Calculated properties

According to HSE06, a vacancy–Hf defect pair (VN–HfAl) in wurtzite AlN (P6₃mc) (net spin 0 μB at charge +2 and 1 μB at charge +1) (remark: the pair isn't bound at some charges) has a (2+/1+) charge transition level above the VBM of 2.83 eV and a (2+/1+) charge transition level below the CBM of 2.76 eV. According to HSE06, Ge on Si's site next to a vacancy of Si in α-quartz SiO2 (P3221) (in its lowest form at each charge) (remark: depends on the cell's size; not checked against measurements) has a (0/1-) charge transition level above the VBM of 3.85 eV, a pressure coefficient of ε(0/-1) − E_V of -322 meV/GPa and a d(E_C − E_T)/dp, 0/-1 level of 427 meV/GPa. According to r2SCAN+rVV10, the Te_S + V_S pair on opposite faces of a free-standing 2H-MoS₂ monolayer (remark: such values missed their lab check) has a (1+/0) charge transition level above the VBM of -0.23 eV, a (1+/0) charge transition level below the CBM of 2.00 eV, a vacuum-referenced (+1/0) charge transition level of -6.39 eV, a (0/1-) charge transition level above the VBM of 1.55 eV, a (0/1-) charge transition level below the CBM of 0.22 eV and a vacuum-referenced (0/-1) charge transition level of -4.61 eV. According to HSE06, Co on Si's site in 3C-SiC (F-43m) (net spin 4 μB at charge -1 and 3 μB at charge -2) (remark: the spin is unsure) has a (1-/2-) charge transition level above the VBM of 1.94 eV and a (1-/2-) charge transition level below the CBM of 0.28 eV. At the DD-r2SCAN level, a Zn–Zn defect pair (ZnAl–ZnAl) in α-Al₂O₃ (R3̄c) (in its lowest form at each charge) (remark: its two charges lie on unlike sites or axes; not checked against measurements) shows a (0/1-) charge transition level above the VBM of 2.02 eV, a pressure coefficient of ε(0/-1) − E_V of -4 meV/GPa and a d(E_C − E_T)/dp, 0/-1 level of 54 meV/GPa. According to HSE06, a Ca–Be defect pair (CaGa–BeGa) in wurtzite GaN (net spin 1 μB at charge +1 and 0 μB at charge 0) has a (1+/0) charge transition level above the VBM of 0.44 eV and a (1+/0) charge transition level below the CBM of 2.77 eV. At the HSE06 level, Sc-site Ta (TaSc) in cubic Sc₂O₃ (Ia3̄) (on the 24d site with 6 O neighbours at a mean 2.12 Å) (remark: spin-orbit coupling matters here, and is left out; less sure for a partly filled d or f shell; the host's gap may be too narrow) shows a (0/1-) charge transition level above the VBM of 5.10 eV and a (0/1-) charge transition level below the CBM of 0.61 eV. According to r²SCAN, an Au substitutional (AuC) in cubic diamond (C) (net spin 1 μB at charge +2 and 2 μB at charge +1) (remark: the spin is unsure; this method missed its lab check) has a (2+/1+) charge transition level above the VBM of 0.27 eV and a (2+/1+) charge transition level below the CBM of 4.09 eV. At the r2SCAN with HSE06 band edges level, Au at an interstitial site (Auᵢ) in α-Ga₂O₃ (R3̄c) (remark: a lower state may be missing; spin-orbit coupling matters here, and is left out; a charge may not be stable; less sure for a partly filled d or f shell; the host's gap may be too narrow) shows a (1+/1-) charge transition level above the VBM of 4.29 eV and a (1+/1-) charge transition level below the CBM of 0.35 eV. According to DD-RSH-CAM, Si-site K (KSi) in Si₂ON₂ (Cmc2₁) (remark: the host's gap may be too wide) has a (1+/0) charge transition level above the VBM of 2.27 eV, a (1+/0) charge transition level below the CBM of 5.85 eV, a (0/1-) charge transition level above the VBM of 2.99 eV and a (0/1-) charge transition level below the CBM of 5.14 eV. At the DD-PBE0 on r2SCAN geometries level, amorphous HfO₂ with one added W atom (mean over cells' lowest sites) (remark: not checked against measurements; a learned potential made the glass; an electronic state is unsure) shows a (5+/4+) charge transition level above the VBM of 3.36 eV and a (4+/2+) charge transition level above the VBM of 3.80 eV. According to HSE06, Hf-site Pd (PdHf) in ordered Hf₀.₅Zr₀.₅O₂ (Cmmm) (remark: less sure for a partly filled d or f shell; the host's gap may be too narrow) has a (2-/3-) charge transition level above the VBM of 3.92 eV, a (2-/3-) charge transition level below the CBM of 1.43 eV, a (3-/4-) charge transition level above the VBM of 4.58 eV and a (3-/4-) charge transition level below the CBM of 0.78 eV. At the HSE06 level, Ca-site Pb (PbCa) in fluorite CaF₂ (remark: spin-orbit coupling matters here, and is left out; the host's gap may be too narrow) shows a (3-/4-) charge transition level above the VBM of 9.13 eV and a (3-/4-) charge transition level below the CBM of 0.31 eV. According to r²SCAN, an extra Mo atom in amorphous GeS2 (mean over cells' lowest sites) (remark: not checked against measurements; a learned potential made the glass; the guest binds to a flaw of the glass in some cells) has a (1+/0) charge transition level above the VBM of 0.35 eV. According to HSE06 on r2SCAN geometries, an added nickel atom in sp²-hybridized amorphous BN (mean over cells' lowest sites) (remark: not checked against measurements; the glass is a bond-switching model) has a (2+/1+) charge transition level above the VBM of 0.69 eV and a (1+/0) charge transition level above the VBM of 2.09 eV. According to HSE06, interstitial Ti in cubic La2O3 (Ia-3) (remark: a lower state may be missing; less sure for a partly filled d or f shell; r2SCAN misplaces the host's 4f levels; the host's gap may be too narrow; this method missed its lab check) has a (1+/0) charge transition level above the VBM of 4.48 eV and a (1+/0) charge transition level below the CBM of 0.47 eV. According to G0W0 from r2SCAN + r2SCAN relaxation energies, Ga-site Bi (BiGa) in ordered Ga₀.₈₇₅Al₀.₁₂₅As (F4̄3m) (an ordered alloy, on the 4a site with 4 As neighbours at a mean 2.46 Å) (remark: spin-orbit coupling matters here, and is left out; a charge may not be stable; not converged with the cell's size; not checked against measurements) has a (2+/1+) charge transition level above the VBM of 0.40 eV. At the G0W0 from r2SCAN + r2SCAN relaxation energies level, Ga-site C (CGa) in ordered Ga₀.₇₅Al₀.₂₅P (P4̄3m) (an ordered alloy) (remark: a charge may not be stable; not converged with the cell's size; not checked against measurements) shows a (1+/0) charge transition level above the VBM of 1.60 eV and a (0/1-) charge transition level above the VBM of 1.62 eV. At the DD-RSH-CAM level, W at an interstitial site (Wᵢ) in LiNbO3-type LiTaO₃ (remark: a lower state may be missing; spin-orbit coupling matters here, and is left out; less sure for a partly filled d or f shell; the guest may have taken a host atom's site; this method missed its lab check) shows a (2+/0) charge transition level above the VBM of 5.30 eV and a (2+/0) charge transition level below the CBM of 1.24 eV. According to DD-PBE0 on r2SCAN geometries, an extra In atom in amorphous Zn2SiO4 (mean over cells' lowest sites) (remark: not checked against measurements; a learned potential made the glass; a charge between them is left out, as it didn't stay on the guest) has a (3+/1+) charge transition level above the VBM of 3.61 eV.